First-principles data

a mean-field microkinetic model on optB88-vdW//rev-vdW-DF2 (worse than guessing on published processes) run on thermal ALD of Al3Ti on Al-terminated Al3Ti(110) from Ti(N(CH3)2)3Cp, then Al(C2H5)3, doses: 10 Pa for 2 s then 100 Pa for 10 s, with 5 s purges (remark: this model missed its lab check; the model has no sink for the precursor's carbon, so any that stays limits growth; saturation is unsure, as dense layers rebuild the surface; no growth of Al3Ti, with solid TiC favoured; that may be false, as this functional puts deposition too far uphill; not yet steady) finished: net areal density of Al atoms added per cycle at 200 °C = 0.00 atoms/nm², net areal density of Ti atoms added per cycle at 200 °C = 0.00 atoms/nm², net areal density of Al atoms added per cycle at 400 °C = 0.00 atoms/nm², net areal density of Ti atoms added per cycle at 400 °C = 0.00 atoms/nm²
a mean-field microkinetic model on optB88-vdW//rev-vdW-DF2 (worse than guessing on published processes) run on thermal ALD cycle TaBr₅ → purge → Al(CH₃)₃ → purge → H₂ → purge for Al₃Ta on the Al-terminated (110) surface of Al₃Ta, doses: 10 Pa for 2 s then 100 Pa for 10 s then 100 Pa for 10 s, with 5 s purges (remark: this model missed its lab check; saturation is unsure, as dense layers rebuild the surface; self-limited growth, off the film's composition, with solid TaC favoured) finished: net areal density of Al atoms added per cycle at 300 °C = 0.025 atoms/nm², net areal density of Ta atoms added per cycle at 300 °C = 0.30 atoms/nm²
a mean-field microkinetic model on RPBE//rev-vdW-DF2 (worse than guessing on published processes) run on thermal ALD, film: RhAl, starting surface: RhAl(110), mixed Al/Rh termination, pulse sequence: Rh(CH₂CHCH₂)₃, Al(CH₃)₂Cl, H₂, doses: 10 Pa for 2 s then 100 Pa for 10 s then 100 Pa for 10 s, with 5 s purges (remark: this model missed its lab check; the model has no sink for the precursor's carbon, so any that stays limits growth; no growth of RhAl, with solid C favoured; that may be false, as this functional puts deposition too far uphill) finished: net areal density of Al atoms added per cycle at 100 °C = 0.00 atoms/nm², net areal density of Rh atoms added per cycle at 100 °C = 0.00 atoms/nm²
a mean-field microkinetic model on rev-vdW-DF2 (worse than guessing on published processes) run on thermal-mode ALD of NiAl, step 1 Ni(CH₂CHCH₂)₂, step 2 AlH(CH₃)₂, on the NiAl(110) growth surface with both Al and Ni in the terminating layer, doses: 10 Pa for 2 s then 100 Pa for 10 s, with 5 s purges (remark: this model missed its lab check; growth from the precursor alone may be false; the model has no sink for the precursor's carbon, so any that stays limits growth; saturation is unsure, as dense layers rebuild the surface; the cycles deposit an excess of the co-reactant's metal, with solid C favoured; the co-reactant alone keeps depositing its own metal) finished: net areal density of Al atoms added per cycle at 400 °C = 1300 atoms/nm², net areal density of Ni atoms added per cycle at 400 °C = 0.00 atoms/nm²
a mean-field microkinetic model on rev-vdW-DF2 (worse than guessing on published processes) run on thermal ALD of Al3Sc on Al/Sc-terminated Al3Sc(111) from ScCp2Cl, then Al(CH3)3, then H2, doses: 10 Pa for 2 s then 100 Pa for 10 s then 100 Pa for 10 s, with 5 s purges (remark: this model missed its lab check; the model has no sink for the precursor's carbon, so any that stays limits growth; saturation is unsure, as dense layers rebuild the surface; growth, with solid C favoured; the co-reactant alone keeps depositing its own metal) finished: net areal density of Al atoms added per cycle at 400 °C = 2.6 atoms/nm², net areal density of Sc atoms added per cycle at 400 °C = 0.58 atoms/nm²
a mean-field microkinetic model on RPBE//rev-vdW-DF2 (worse than guessing on published processes) run on thermal ALD of CoAl on Al/Co-terminated CoAl(110) from Co(iPr-amd)2, then AlI3, then H2, doses: 10 Pa for 2 s then 100 Pa for 10 s then 100 Pa for 10 s, with 5 s purges, iPr-amd: N,N'-diisopropylacetamidinate (remark: this model missed its lab check; the precursor already loosens a ligand as it lands; the model has no sink for the precursor's carbon, so any that stays limits growth; the precursor may be bound too weakly, as this method favours another spin; no growth of CoAl; that may be false, as this functional puts deposition too far uphill) finished: net areal density of Al atoms added per cycle at 400 °C = -0.028 atoms/nm², net areal density of Co atoms added per cycle at 400 °C = -0.028 atoms/nm²
a mean-field microkinetic model on optB88-vdW//rev-vdW-DF2 (worse than guessing on published processes) run on thermal ALD of RuAl on Al-terminated RuAl(100) from RuF5, then Al(CH3)3, doses: 10 Pa for 2 s then 100 Pa for 10 s, with 5 s purges (remark: this model missed its lab check; saturation is unsure, as dense layers rebuild the surface; no growth of RuAl, with solid C favoured; that may be false, as this functional puts deposition too far uphill; the co-reactant alone keeps depositing its own metal; not yet steady; the outcome rests on a by-product's vapour pressure, which is very unsure; a gap in growth may be false, as a full layer can jam in the model) finished: net areal density of Al atoms added per cycle at 400 °C = 0.00 atoms/nm², net areal density of Ru atoms added per cycle at 400 °C = 0.00 atoms/nm²
a mean-field microkinetic model on optB88-vdW//rev-vdW-DF2 (worse than guessing on published processes) run on thermal ALD of CuAl2 on Al-terminated θ-CuAl2(001) from Cu(hfac)2, then Al(N(CH3)2)3, then H2, doses: 10 Pa for 2 s then 100 Pa for 10 s then 100 Pa for 10 s, with 5 s purges, hfac: hexafluoroacetylacetonate (remark: this model missed its lab check; the precursor already loosens a ligand as it lands; the model has no sink for the precursor's carbon, so any that stays limits growth; saturation is unsure, as dense layers rebuild the surface; no growth of CuAl2, with solid Al2O3 favoured; that may be false, as this functional puts deposition too far uphill) finished: net areal density of Al atoms added per cycle at 100 °C = 0.00 atoms/nm², net areal density of Cu atoms added per cycle at 100 °C = 0.00 atoms/nm²
a mean-field microkinetic model on rev-vdW-DF2 (worse than guessing on published processes) run on thermal ALD of TiAl on Al-terminated γ-TiAl(110) from Ti(CH3)Cl3, then AlH3(N(CH3)3), doses: 10 Pa for 2 s then 100 Pa for 10 s, with 5 s purges (remark: this model missed its lab check; growth from the precursor alone may be false; the model has no sink for the precursor's carbon, so any that stays limits growth; some by-products' volatility is assumed; saturation is unsure, as dense layers rebuild the surface; the cycles deposit an excess of the co-reactant's metal, off the film's composition; the amount may depend on the film's assumed reach; the co-reactant alone keeps depositing its own metal; the precursor alone deposits more if its residues can form a compound) finished: net areal density of Al atoms added per cycle at 300 °C = 220 atoms/nm², net areal density of Ti atoms added per cycle at 300 °C = 10 atoms/nm², net areal density of Al atoms added per cycle at 400 °C = 7400 atoms/nm², net areal density of Ti atoms added per cycle at 400 °C = 14 atoms/nm²